With HSE06, we obtain for substitutional Sn on the C site (Sn_C) in 3C-SiC (space group F-43m, no. 216) (defect charge +3, spin magnetic moment 3 μ_B) (remark: its small supercell probably lowers the symmetry; from a small supercell, whose images affect the defect strongly) a Sn–Si distance to the 4 nearest Si neighbors of 2.37 Å and a harmonic tin–silicon stretch constant for the 4 closest silicon atoms of 13.2 eV/Å².